Calculated properties

When Sb₂TeSe₂ (space group #62) (carriers: electrons) is calculated with HSE06 with spin-orbit coupling where it matters, over all directions, the CBM effective mass is 0.33 m_0. When NH₄LiZnBr₄ (space group #33) is calculated with r²SCAN, without spin-orbit coupling, over all directions, the CBM effective mass is 0.43 m_0. When tetragonal AgI (space group #129) is calculated with r²SCAN+rVV10, without spin-orbit coupling, over all directions, the CBM effective mass is 0.24 m_0. When AgI (phase not stated) is measured, the electron mass is 0.53 m_e (weighted average over directions). We ran DFT (r2SCAN) on SnP2O7 (space group P212121) and found that its CBM effective mass is 0.54 m_0. We ran HSE06 with spin-orbit coupling where it matters, over all directions on HgPt₂Se₂S₂ (space group #10) (carriers: electrons) and found that its CBM effective mass is 0.57 m_0. When wurtzite-stannite Cu₂HgSiSe₄ is calculated with HSE06 with spin-orbit coupling where it matters, over all directions, the CBM effective mass is 0.13 m_0. When PbSn3O8 (space group Immm) is calculated with r²SCAN+rVV10, without spin-orbit coupling, over all directions, the CBM effective mass is 0.19 m_0. We ran HSE06 with spin-orbit coupling where it matters on chalcopyrite AgAlSe₂ (carriers: both) and found that its CBM effective mass is 0.18 m_0.